DFT results

AM05 predicts that α-Li3N (remark: doubtful) has a ⟨ε_∞⟩ of 5.940 and a zero-frequency electronic refractive index (directional average) of 2.437. In experiments on Li3N (P6/mmm), the refractive index is 2.12 (at 589 nm, only one index listed).
r²SCAN predicts that Mg2Si (Pnma) (at 8 GPa) has a unit cell dimension a of 6.692 Å, a cell parameter along the b axis of 4.046 Å, a c of 7.746 Å, a density ρ of 2.429 g/cm^3, a nearest-neighbor distance averaged over all atoms of 2.602 Å and a d_min(Si–first shell) of 2.544 Å. Measurements on Mg2Si (cubic, Fm-3m) at ambient pressure find a density of 1.94 g/cm³ (298 K).
HSE06+D3 predicts that monoclinic C2H8MgN2O4Se2 (P21/c) (external pressure of 8 GPa) has a theoretical minimum direct band gap of 4.507 eV.
rigid-ion Morse (force field) gives ZnSn2O5 (C2/c) an average volume per atom of 13.8 Å³ per atom.
SevenNet-l3i5 (machine-learned potential) gives trigonal In2Au3PdCa2 (P3m1) an average volume per atom of 22.6 Å³ per atom.
r²SCAN predicts that Lu6O3N2 (C2/m) (+0.75% biaxial strain in the (100) plane) has a distance from lutetium to the furthest atom in its first coordination sphere of 2.397 Å and a strain perpendicular to the (100) plane of -0.465 %.
PET-OMat-S (machine-learned potential) predicts that orthorhombic Au2La (Cmmm) has a formation energy of -0.84 eV atom⁻¹.
GW (G0W0 from r2SCAN) gives W2Mo2Se3Te5 (Cm) (at 4 GPa) a theoretical minimum direct band gap of 1.282 eV.
MN12-SX predicts that cubic NbO (Pm-3m) (+1.5% uniaxial strain parallel to [111]) has a density of states N(E) averaged over approximately E_F ± 0.2 eV of 0.243 states/eV per atom.
r²SCAN predicts that rhombohedral GaNiMg2O6 (R3) (under biaxial strain of -1% in the (0001) plane) has an average volume per atom of 9.4 Å³ per atom.
PBEsol gives tetragonal Pd12V2TiZr (I4/mmm) (remark: doubtful: the average over energy may be far from the value at the Fermi level itself, and can even change the other way) an electron spin polarization in an energy window around E_F of 70.91 %.
r2SCAN+rVV10 predicts that tetragonal GaNi5Se2 (I4/mmm) (under biaxial strain of -3% in the (001) plane) has an average volume per atom of 14.0 Å³ per atom.